DFT results

We ran hybrid DFT (HSE06) on oxygen vacancy (V_O) close to the interface between amorphous Al2O3 and amorphous InGaZn4O7 (site in the amorphous Al2O3 film, 1.9 Å off interface 1, CN = 4 (Al), electron chemical potential at the a-InGaZn4O7 VBM, with respect to O2 molecules) (remark: one site in one model; not checked against measurements) and found that its formation energy for a defect charge of 0 is 6.07 eV.
We ran r2SCAN+rVV10//rev-vdW-DF2 on Mo((CH3)3CN)2(HN(CH3)2)N adsorbed on Mo/N-terminated β-Mo2N(001) (remark: the same calculation in rev-vdW-DF2 missed its lab check; the program warned about an electronic state) and found that its ΔE_form (ref. Mo(s), CH4(g), NH3(g), H2(g)) is 5.25 eV.